W diffusion along the coincidence interface of Mo(110) with Si-terminated 3C-SiC(111) (matched at 6:5 surface cells, rotated by 19.5°, SiC strained by 2.3% and 0.2%) was studied in PBEsol (remark: the same calculation in r2SCAN missed its lab check; an idealized interface), where its segregation energy referenced to the solute's lowest-energy site in bulk Mo (negative values favor segregation) equals 0.00 eV.
F diffusion along the Σ11 (332)[1-10] symmetric tilt grain boundary in bcc Mo was studied in PBEsol (remark: the same calculation in r2SCAN missed its lab check), where its segregation energy referenced to the solute's lowest-energy site in bulk Mo (negative values favor segregation) equals -2.29 eV.
W diffusion along the coincidence interface of Mo(110) with β-Si<sub>3</sub>N<sub>4</sub>(0001) (matched at 15:2 surface cells, rotated by 19.5°, Si3N4 strained by 3.6% and 1.5%) was studied in RPBE (remark: the same calculation in r2SCAN missed its lab check; an idealized interface), where its segregation energy referenced to the solute's lowest-energy site in bulk Mo (negative values favor segregation) equals -0.03 eV.